rhombohedral MoS2, molybdenum-site gallium; DD-RSH-CAM; shortest Ga–S separation, defect charge 0: 2.44 Å; displacement of Ga from the lattice site in charge state 0: 0.01 Å; shortest Ga–S separation, defect charge -1: 2.42 Å; displacement of Ga from the lattice site in charge state -1: 0.01 Å; shortest Ga–S separation, defect charge -2: 2.41 Å; displacement of Ga from the lattice site in charge state -2: 0.02 Å